* Ca2BeN2 (I4/mmm): r2SCAN meta-GGA density 2.70 g/cm³, energy above competing phases -38 meV/atom, cohesive energy 4.66 eV/atom
* trigonal SrMg2P2 (No. 164): r2SCAN meta-GGA density 2.84 g/cm³, energy above competing phases -101 meV/atom, cohesive energy 3.56 eV/atom
* rhombohedral LaSn6Ru3IrTe6 (No. 146): r2SCAN meta-GGA density 8.37 g/cm³, energy above competing phases 158 meV/atom, cohesive energy 4.10 eV/atom
* hexagonal LiAuSn (No. 194): r2SCAN meta-GGA density 9.24 g/cm³, energy above competing phases 0 meV/atom, cohesive energy 3.18 eV/atom, states at Fermi level 0.25 per eV per atom
* rhombohedral molybdenum(III) oxide (No. 167): r²SCAN+U density 6.62 g/cm³, energy above competing phases -79 meV/atom
* cubic SiC3 (No. 216): r2SCAN meta-GGA density 1.86 g/cm³, energy above competing phases 1086 meV/atom, cohesive energy 5.94 eV/atom
* orthorhombic Pd4BH2 (No. 65): r2SCAN meta-GGA density 9.59 g/cm³, energy above competing phases 14 meV/atom, cohesive energy 4.06 eV/atom, states at Fermi level 0.20 per eV per atom
* orthorhombic InGa5N6 (No. 26): r2SCAN meta-GGA density 6.31 g/cm³, cohesive energy 4.31 eV/atom
* Au3TaSe4 (P-43m): r²SCAN+rVV10 density 8.31 g/cm³, energy above competing phases 112 meV/atom, cohesive energy 4.11 eV/atom
* hexagonal LiGa3SnP4 (No. 186): r²SCAN+rVV10 density 3.98 g/cm³, energy above competing phases 35 meV/atom, cohesive energy 3.60 eV/atom
* tetragonal ThSnN (No. 129): r²SCAN+rVV10 density 8.82 g/cm³, energy above competing phases -93 meV/atom, cohesive energy 6.27 eV/atom, states at Fermi level 0.22 per eV per atom
* tetragonal Hg2SnSe4 (No. 82): r²SCAN+rVV10 density 7.04 g/cm³, energy above competing phases 12 meV/atom, cohesive energy 2.55 eV/atom; vs experiment: density 7.03 g/cm³ (thiogallate (defect chalcopyrite), directly measured density)
* orthorhombic InGe2P (No. 31): r²SCAN+rVV10 density 5.03 g/cm³, energy above competing phases 38 meV/atom, cohesive energy 3.72 eV/atom
* cubic pyrochlore scandium pyrogermanate: r²SCAN+rVV10 density 5.23 g/cm³, energy above competing phases -27 meV/atom, cohesive energy 6.17 eV/atom
* trigonal TlMoO4 (No. 164): DFT (PBEsol) density 5.32 g/cm³, energy above competing phases 30 meV/atom
* TiTa5W5B2 (Amm2): r2SCAN meta-GGA density 16.22 g/cm³, energy above competing phases 35 meV/atom, cohesive energy 7.76 eV/atom, states at Fermi level 0.59 per eV per atom
* orthorhombic Li4Bi3 (No. 71): DFT-LDA density 7.30 g/cm³, energy above competing phases 34 meV/atom, states at Fermi level 0.29 per eV per atom
* monoclinic ordered Ba0.5Ca0.5ZnO2 (No. 14): r2SCAN meta-GGA density 5.51 g/cm³, energy above competing phases 66 meV/atom, cohesive energy 4.58 eV/atom
* cubic DyNi4In (No. 216): r2SCAN meta-GGA density 10.04 g/cm³, energy above competing phases -28 meV/atom, states at Fermi level 0.70 per eV per atom
* monoclinic ordered Na3BiMgHg0.5Cd0.5O6 (No. 3): r2SCAN meta-GGA density 6.18 g/cm³, energy above competing phases 22 meV/atom, cohesive energy 3.73 eV/atom
* orthorhombic CsDySb2Te5 (No. 62): r²SCAN+rVV10 density 5.91 g/cm³, energy above competing phases 11 meV/atom
* hexagonal Nd2PdSi3 (No. 191): r2SCAN meta-GGA density 6.33 g/cm³, energy above competing phases -81 meV/atom, states at Fermi level 0.43 per eV per atom
* orthorhombic zinc arsenide (No. 65): r2SCAN meta-GGA density 5.68 g/cm³, energy above competing phases 38 meV/atom, cohesive energy 2.21 eV/atom, states at Fermi level 0.05 per eV per atom; vs experiment: Zn3As2 (phase not stated): density 5.528 g/cm³ (298 K)
* Sm2SbSi6N11 (P4bm): r2SCAN meta-GGA density 5.05 g/cm³, energy above competing phases 122 meV/atom
* SiTe (P-3m1): r²SCAN+D4 density 3.83 g/cm³
* monoclinic Li2In2AlGe2As (No. 9): r2SCAN meta-GGA density 4.72 g/cm³, energy above competing phases 51 meV/atom, cohesive energy 3.12 eV/atom
* monoclinic ordered Cd0.375Zn0.625Br2 (No. 5): r²SCAN+rVV10 density 4.46 g/cm³, energy above competing phases 38 meV/atom, cohesive energy 2.49 eV/atom
* tetragonal copper germanide (No. 139): DFT (PBEsol) density 8.94 g/cm³, energy above competing phases 23 meV/atom, states at Fermi level 0.27 per eV per atom
* trigonal PdAu3Sb4 (No. 164): r2SCAN meta-GGA density 10.70 g/cm³, energy above competing phases 51 meV/atom, cohesive energy 3.17 eV/atom, states at Fermi level 0.32 per eV per atom
* tetragonal Nb8InSb (No. 123): r2SCAN meta-GGA density 8.68 g/cm³, energy above competing phases 103 meV/atom, cohesive energy 5.72 eV/atom, states at Fermi level 1.02 per eV per atom
* cubic TiFe3Co8Si4 (No. 221): r2SCAN meta-GGA density 7.45 g/cm³, energy above competing phases 15 meV/atom, cohesive energy 5.15 eV/atom, states at Fermi level 0.21 per eV per atom
* rhombohedral LiZr2Rh2CuPbSn (No. 160): r²SCAN+rVV10 density 9.65 g/cm³, energy above competing phases 49 meV/atom, cohesive energy 5.08 eV/atom